Calculated properties

Fe₃As(111) in Pm3̄m, #221, 8.3 Å film
functional: MS-B86bl
magnetic moment: 1.90 μB/atom

Ca₂Ta₂O₇ in C2/m, #12, substitutional Hf on the Ta site, 1 in 6
functional: DFT-HSE06
lattice constant a: 6.720 Å
lattice constant b: 9.749 Å
lattice constant c: 5.571 Å
mean distance from the doped site to its 4 nearest neighbours: 1.974 Å
change in volume per atom: 1.284 %

Mg₃CdSe₄ in P4̄3m, #215, neutral antisite Cd on the Mg sublattice, 32-atom cell
functional: DFT-HSE06
computed widest gap near the Fermi level: 2.857 eV
computed gap between filled and empty levels: 2.857 eV

FeIr₃ in Pm3̄m, #221, substitutional Pt on the Ir site, 16.7% Pt
functional: BLYP
spin polarisation near the Fermi level: 13.92 %
net spin moment of the cell: 6.723 μB